DFT results

MgRuP in P-62m / DFT (r2SCAN) / 4d-projected electron count per Ru site in the occupied bands 7.6 / ruthenium 4d band centre (filled states only, Fermi level at zero) -2.62 eV / 3p-projected electron count per P site in the occupied bands 4.0 / phosphorus 3p band centre (filled states only, Fermi level at zero) -4.58 eV
Tl2Sn(PO4)2 in P-3 / DFT (r2SCAN) / 6s-projected electron count per Tl site in the occupied bands 1.9 / occupied Tl 6s band centre relative to the VBM -2.42 eV / 6p-projected electron count per Tl site in the occupied bands 0.5 / occupied Tl 6p band centre relative to the VBM -2.75 eV / 5s-projected electron count per Sn site in the occupied bands 0.6 / occupied Sn 5s band centre relative to the VBM -8.36 eV
N2H8S2O5 in #62 / r2SCAN+rVV10 / 2p-projected electron count per O site in the occupied bands 4.9 / occupied O 2p band centre relative to the VBM -3.73 eV
Sc2GeAs in #63 / DFT (r2SCAN) / 3d-projected electron count per Sc site in the occupied bands 1.9 / scandium 3d band centre (filled states only, Fermi level at zero) -2.24 eV / 4s-projected electron count per Ge site in the occupied bands 1.4 / germanium 4s band centre (filled states only, Fermi level at zero) -8.85 eV / 4p-projected electron count per Ge site in the occupied bands 3.1 / germanium 4p band centre (filled states only, Fermi level at zero) -2.93 eV
intermetallic Sc3Co2In3 in #189 / DFT (r2SCAN) / 3d-projected electron count per Sc site in the occupied bands 1.9 / scandium 3d band centre (filled states only, Fermi level at zero) -1.72 eV / 3d-projected electron count per Co site in the occupied bands 7.9 / cobalt 3d band centre (filled states only, Fermi level at zero) -1.92 eV / 5s-projected electron count per In site in the occupied bands 1.2 / indium 5s band centre (filled states only, Fermi level at zero) -5.94 eV
Rb4MgU3O12 (rubidium magnesium uranium oxide) in #229 / DFT (r2SCAN) / 4p-projected electron count per Rb site in the occupied bands 5.9 / occupied Rb 4p band centre relative to the VBM -8.54 eV / 6d-projected electron count per U site in the occupied bands 1.7 / occupied U 6d band centre relative to the VBM -2.80 eV / 5f-projected electron count per U site in the occupied bands 2.5 / occupied U 5f band centre relative to the VBM -1.61 eV
Hg3(SO4)2(OH)2·H2O in #15 / r2SCAN+rVV10 / 2p-projected electron count per O site in the occupied bands 5.0 / occupied O 2p band centre relative to the VBM -3.36 eV
MgNi6Si6 in P6/mmm / DFT (r2SCAN) / 3d-projected electron count per Ni site in the occupied bands 8.9 / nickel 3d band centre (filled states only, Fermi level at zero) -2.92 eV / 3p-projected electron count per Si site in the occupied bands 3.0 / silicon 3p band centre (filled states only, Fermi level at zero) -5.00 eV